{"compound": "silver(I) nitrate (AgNO3)", "space_group": "R3c", "system": "copper interstitial (Cu_i)", "method": "DD-RSH-CAM", "(+2/+1) CTL above the VBM [eV]": 2.18, "(+2/+1) CTL below the CBM [eV]": 3.74, "(+1/0) CTL above the VBM [eV]": 4.50, "(+1/0) CTL below the CBM [eV]": 1.41}
{"compound": "NaCdAs", "space_group": "Pnma", "system": "substitutional magnesium on the sodium site (Mg_Na)", "method": "DFT-HSE06", "(+1/0) CTL above the VBM [eV]": 0.23, "(+1/0) CTL below the CBM [eV]": 0.00}
{"compound": "DyBi2O4I", "space_group": "P4/mmm", "system": "Te on I's site", "method": "DFT-HSE06", "remark": "4f levels left out", "(+1/0) CTL above the VBM [eV]": 0.51, "(+1/0) CTL below the CBM [eV]": 1.66, "(0/-1) CTL above the VBM [eV]": 1.13, "(0/-1) CTL below the CBM [eV]": 1.04}
{"compound": "Al2GeO4F2", "space_group": "Pnma", "system": "Al vacancy", "method": "DD-RSH-CAM", "(-2/-3) CTL above the VBM [eV]": 5.08, "(-2/-3) CTL below the CBM [eV]": 4.05}
{"compound": "massicot (lead monoxide)", "system": "lead self-interstitial (Pb_i)", "method": "r2SCAN+rVV10 with HSE06 band edges", "remark": "further charges may be stable", "(+1/0) CTL above the VBM [eV]": 2.13, "(+1/0) CTL below the CBM [eV]": 0.83}
{"compound": "wurtzite beryllia", "system": "lithium-vacancy pair (Li_Be–v_Be)", "method": "DFT-r2SCAN", "remark": "Li_Be–v_Be(+1) can rearrange into a lower defect; Li_Be–v_Be can rearrange into a lower defect", "(+1/0) CTL above the VBM [eV]": -0.15}
{"compound": "C10H6N2O4", "space_group": "P-1", "system": "Cl on O's site, site 2i at 0.29 0.43 0.92", "method": "DFT-HSE06", "(+1/0) CTL above the VBM [eV]": 0.61, "(+1/0) CTL below the CBM [eV]": 2.22}
{"compound": "hexagonal yttrium(III) hydroxide", "space_group": "P63/m", "system": "missing oxygen atom (v_O)", "method": "DD-RSH-CAM", "remark": "further charges may be stable", "(+2/0) CTL above the VBM [eV]": 4.47, "(+2/0) CTL below the CBM [eV]": 3.13}
{"compound": "tritin tetroxide (Sn3O4)", "space_group": "P21/c", "system": "missing oxygen atom (v_O), Wyck. 4e, frac. coords [0.23, 0.68, 0.5]", "method": "r2SCAN+rVV10 with HSE06 band edges", "remark": "further charges may be stable", "(+2/+1) CTL above the VBM [eV]": 0.75, "(+2/+1) CTL below the CBM [eV]": 1.74, "(+1/0) CTL above the VBM [eV]": 0.85, "(+1/0) CTL below the CBM [eV]": 1.64, "(0/-1) CTL above the VBM [eV]": 2.13, "(0/-1) CTL below the CBM [eV]": 0.35}
{"compound": "PbSb2O6-type calcium metaantimonate", "space_group": "P-31m", "system": "substitutional iron on the antimony site (Fe_Sb)", "method": "DFT-HSE06", "remark": "further charges may be stable", "(+1/0) CTL above the VBM [eV]": 0.43, "(+1/0) CTL below the CBM [eV]": 4.36, "(0/-1) CTL above the VBM [eV]": 2.39, "(0/-1) CTL below the CBM [eV]": 2.39, "(-1/-2) CTL above the VBM [eV]": 2.77, "(-1/-2) CTL below the CBM [eV]": 2.01}
{"compound": "AgCuAl2Te4", "space_group": "I-4", "system": "F on Te's site", "method": "r2SCAN+rVV10 with HSE06 band edges", "(+1/-1) CTL above the VBM [eV]": 1.10, "(+1/-1) CTL below the CBM [eV]": 1.02, "(-1/-2) CTL above the VBM [eV]": 1.97, "(-1/-2) CTL below the CBM [eV]": 0.15}
{"compound": "Cd3Se2S", "space_group": "Cc", "system": "F on S's site", "method": "DFT-HSE06", "(+1/0) CTL above the VBM [eV]": 1.67, "(+1/0) CTL below the CBM [eV]": 0.02}
{"compound": "zirconium dioxide (ZrO2)", "space_group": "Pca21", "system": "substitutional carbon on the oxygen site (C_O), 4a position with (x, y, z) = (0.13, 0.43, 0.36)", "method": "DFT-HSE06", "remark": "further charges may be stable", "(+4/+3) CTL above the VBM [eV]": 2.54, "(+4/+3) CTL below the CBM [eV]": 2.96, "(+3/+2) CTL above the VBM [eV]": 2.71, "(+3/+2) CTL below the CBM [eV]": 2.79, "(+2/0) CTL above the VBM [eV]": 3.05, "(+2/0) CTL below the CBM [eV]": 2.46}
{"compound": "YMgAlSe4", "space_group": "Imma", "system": "substitutional lithium on the magnesium site (Li_Mg)", "method": "r2SCAN+rVV10 with HSE06 band edges", "remark": "further charges may be stable", "(0/-1) CTL above the VBM [eV]": 0.41, "(0/-1) CTL below the CBM [eV]": 0.99}
{"compound": "spinel zinc gallate", "system": "missing oxygen atom (v_O)", "method": "r2SCAN with HSE06 band edges", "remark": "further charges may be stable", "(+2/0) CTL above the VBM [eV]": 3.02, "(+2/0) CTL below the CBM [eV]": 1.38}
{"compound": "kesterite AgCuZnSnSe4", "system": "substitutional nitrogen on the selenium site (N_Se)", "method": "DFT-HSE06", "(0/-1) CTL above the VBM [eV]": 0.11, "(0/-1) CTL below the CBM [eV]": 0.68}